DFT results

crystal & symmetry & system & theory & remark & result \\
\hline
bare monoclinic ZrO2(-111) & - & Cl atom (bonded to Ta; Cl-Ta 2.31 Å; one of 2 alike) of intact adsorbed TaCl5, coverage 0.75 per nm² & r²SCAN ΔSCF on r²SCAN+rVV10 geometries & its lab check passed, but had no case like this & BE(Cl 2p3/2) relative to E_vac of the surface prior to adsorption (single-line experimental calibration) 204.06 eV \\
reaction Al(iPr-amd)Cl2* → Al(iPr-amd)Cl* + Cl* on Al/Cu-terminated η2-CuAl(001) (axes b < c < a) & - & iPr-amd: N,N'-diisopropylacetamidinate & rev-vdW-DF2 & this method missed its lab check & activation energy from the adsorbed reactant 0.01 eV; apparent activation energy relative to the gas-phase reactant -1.68 eV \\
S diffusion along the Σ9 (221)[1-10] symmetric tilt grain boundary in fcc Rh & - & - & RPBE & the same calculation in r2SCAN missed its lab check & diffusion barrier of the S_RhV_Rh pair along [1-10] 0.86 eV; diffusion barrier of the S_RhV_Rh pair along [11-4] 1.30 eV; Em^[1-10] (S interstitial/interstitialcy) 0.66 eV \\
titanium disilicide (TiSi2) & Cmcm & interstitial N (N_{i}) diffusion, (010) in-plane diffusion, highest-lying saddle configuration, nitrogen neighboured by 3 Si and 1 Ti & r²SCAN & - & ħω of N (softer of two modes perpendicular to the path, fixed host) 64 meV; higher vibrational energy ħω of N perpendicular to the migration path (host atoms fixed) 101 meV \\